First-principles data

tetragonal Sr-Zn-Pd-Ga compound SrZnPd2Ga (#119)
functional: r²SCAN
formation energy: -0.63 eV per atom

monoclinic Ga2Cu2Se3S (#5)
functional: PET-OMat-S (machine-learned potential)
formation energy: -0.50 eV per atom

trigonal Ti4CSb2P (#164)
functional: LDA
formation energy: -0.84 eV per atom

rhombohedral lead tin selenide Pb6SnSe7 (#166)
functional: SOGGA11
remark: doubtful: it includes the strain energy of another functional's geometry
formation energy: -0.49 eV per atom

orthorhombic Zn3CdS2Se2 (#38)
functional: HSE06
formation energy: -0.84 eV per atom

cubic calcium silver arsenide CaAgAs (#216)
functional: r2SCAN-L
formation energy: -0.63 eV per atom

Hg3S2Se (C2/c)
functional: AM05
remark: doubtful: it includes the strain energy of another functional's geometry
formation energy: -0.11 eV per atom

monoclinic HgTlFCl2 (#11)
functional: r2SCAN+rVV10
formation energy: -1.26 eV per atom